First-principles data

According to r2SCAN, CaMn₂As₂ (I4/mmm, #139) has a mean Bader basin volume V_Bader of Ca of 15.2 Å³, a mean Bader basin volume V_Bader of Mn of 13.6 Å³ and a mean Bader basin volume V_Bader of As of 30.0 Å³.

At the r2SCAN level, TaW₂ (Fmmm, #69) shows a C11 of 459 GPa, a C12 of 193 GPa, a C13 of 192 GPa, a C22 of 399 GPa, a C23 of 220 GPa and a C33 of 438 GPa.

At the r2SCAN level, CaPtZn₂Si (Imm2, #44) shows a CIE 1976 lightness of 82, a CIE 1976 a* coordinate of 1, a yellowness (b*) of 11 and a CIELAB chroma C* of 11.

At the HSE06 level, Mg30FeAlO32 (P4/mmm) shows a computed E_gap of 1.6 eV.

At the r2SCAN level, La6Mg5Ga (Cmmm) shows a G of 21.1 GPa, an E-modulus of 53.2 GPa, a Poisson coefficient of 0.26, a ρ_calc of 4.64 g/cm³, an incompressibility K of 36.6 GPa and a universal elastic anisotropy (AU) of 2.5.

According to r2SCAN, Rb₂LaNb₂O₇ (Cmcm, #63) has a λ_dip (reflectance) of 640 nm and a dip reflectance of 6 %.

According to r2SCAN+rVV10, Ba₂Pd₂Al (R3̄m, #166) has a Ba 5d partial density of states at the Fermi level per eV per Ba atom of 0.60, a Pd 4d partial density of states at the Fermi level per eV per Pd atom of 0.13 and an Al 3p partial density of states at the Fermi level per eV per Al atom of 0.56.

At the r2SCAN level, CaLa₂Pd₃ (P4/mmm, #123) shows a reflectivity at 450 nm of 46 %, a reflectivity at 550 nm of 52 %, a reflectivity at 633 nm of 54 % and a reflectivity at 650 nm of 54 %.

At the r2SCAN level, TiAl3-type Pd₃Tl shows a reflectivity at 450 nm of 54 %, a reflectivity at 550 nm of 61 %, a reflectivity at 633 nm of 63 % and a reflectivity at 650 nm of 64 %.

At the r2SCAN level, KSeO2Cl (P21/m) shows a hole effective mass at 2° from the a axis of 0.36 mₑ, a hole effective mass at 2° from the normal to the ab plane of 9.8 mₑ and a hole mass along the b-axis of 15 mₑ.

According to r2SCAN, Ta4CuP (P4/mcc) has an Im ε_inter at ħω = 3 eV of 18 and an Im ε_inter at ħω = 5 eV of 11.

At the r2SCAN level, YZrRuIr (F4̄3m, #216) shows an average Bader charge of Y of 1.62 e, an average Bader charge of Zr of 1.64 e, an average Bader charge of Ru of -1.28 e and an average Bader charge of Ir of -1.98 e.